Simulation summary

DFT (r2SCAN) predicts that Pt6Zn8Al (R-3) has a lightness (L*) of 80, a CIELAB red-green coordinate a* of 7, a yellowness (b*) of -2 and a metric chroma C*ab of 7.
DFT (r2SCAN) gives CuIr3Y2P4 (#115) a lightness (L*) of 67, a CIELAB red-green coordinate a* of 5, a yellowness (b*) of -2 and a metric chroma C*ab of 5.
DFT (r2SCAN) gives Ti4CN (#14) a lightness (L*) of 73, a CIELAB red-green coordinate a* of 0.00, a yellowness (b*) of 0.00 and a metric chroma C*ab of 1.
DFT (r2SCAN) gives Al2CuS4 (#227) a lightness (L*) of 33, a CIELAB red-green coordinate a* of 0.00, a yellowness (b*) of -16 and a metric chroma C*ab of 16.
DFT (r2SCAN) gives Zn4Pt4Ca3 (#71) a lightness (L*) of 78, a CIELAB red-green coordinate a* of 5, a yellowness (b*) of 0.00 and a metric chroma C*ab of 5.
DFT (r2SCAN) gives LaIrAl4 (Cmcm) a lightness (L*) of 79, a CIELAB red-green coordinate a* of 1, a yellowness (b*) of 3 and a metric chroma C*ab of 3.
DFT (r2SCAN) predicts that PtCoFe2 (#123) has a lightness (L*) of 84, a CIELAB red-green coordinate a* of 1, a yellowness (b*) of 2 and a metric chroma C*ab of 2.
DFT (r2SCAN) predicts that Au2IrCa5 (#55) has a lightness (L*) of 79, a CIELAB red-green coordinate a* of -2, a yellowness (b*) of 5 and a metric chroma C*ab of 5.
DFT (r2SCAN) predicts that Ru2MgSb2 (#139) has a lightness (L*) of 73, a CIELAB red-green coordinate a* of 2, a yellowness (b*) of 10 and a metric chroma C*ab of 10.
DFT (r2SCAN) predicts that Al6GaMg (#38) has a lightness (L*) of 95, a CIELAB red-green coordinate a* of -1, a yellowness (b*) of -1 and a metric chroma C*ab of 1.
DFT (r2SCAN) predicts that BiPd12Sc3 (#123) has a lightness (L*) of 81, a CIELAB red-green coordinate a* of -2, a yellowness (b*) of -6 and a metric chroma C*ab of 7.
DFT (r2SCAN) gives W2N3 (#8) a lightness (L*) of 71, a CIELAB red-green coordinate a* of -1, a yellowness (b*) of 0.00 and a metric chroma C*ab of 1.
DFT (r2SCAN) predicts that Cu2Ca2Si (#15) has a lightness (L*) of 81, a CIELAB red-green coordinate a* of 0.00, a yellowness (b*) of 5 and a metric chroma C*ab of 5.
DFT (r2SCAN) predicts that Al6Rh (#63) has a lightness (L*) of 87, a CIELAB red-green coordinate a* of 0.00, a yellowness (b*) of 0.00 and a metric chroma C*ab of 0.00.
DFT (r2SCAN) gives AlZn2Au6 (#12) a lightness (L*) of 86, a CIELAB red-green coordinate a* of 0.00, a yellowness (b*) of 5 and a metric chroma C*ab of 5.
DFT (r2SCAN) gives GaNiHf4 (#97) a lightness (L*) of 77, a CIELAB red-green coordinate a* of 4, a yellowness (b*) of 4 and a metric chroma C*ab of 6.
DFT (r2SCAN) gives GdLaS2 (#166) a lightness (L*) of 74, a CIELAB red-green coordinate a* of 12, a yellowness (b*) of 23 and a metric chroma C*ab of 25.
DFT (r2SCAN) predicts that InMgCa4 (#12) has a lightness (L*) of 83, a CIELAB red-green coordinate a* of 2, a yellowness (b*) of 13 and a metric chroma C*ab of 13.
DFT (r2SCAN) predicts that W5NbTa2 (#139) has a lightness (L*) of 77, a CIELAB red-green coordinate a* of 4, a yellowness (b*) of 1 and a metric chroma C*ab of 4.
DFT (r2SCAN) predicts that Sn2Al3Y3 (#63) has a lightness (L*) of 76, a CIELAB red-green coordinate a* of 2, a yellowness (b*) of -1 and a metric chroma C*ab of 2.
DFT (r2SCAN) predicts that Pt5Zr (#65) has a lightness (L*) of 81, a CIELAB red-green coordinate a* of -2, a yellowness (b*) of 2 and a metric chroma C*ab of 3.
DFT (r2SCAN) predicts that BiPt9Zr2 (#123) has a lightness (L*) of 80, a CIELAB red-green coordinate a* of 4, a yellowness (b*) of -2 and a metric chroma C*ab of 5.
DFT (r2SCAN) gives Ni3Yb2B6 (#65) a lightness (L*) of 80, a CIELAB red-green coordinate a* of 2, a yellowness (b*) of 4 and a metric chroma C*ab of 5.
DFT (r2SCAN) predicts that SnZn2Na4Ge (#38) has a lightness (L*) of 79, a CIELAB red-green coordinate a* of -2, a yellowness (b*) of -3 and a metric chroma C*ab of 3.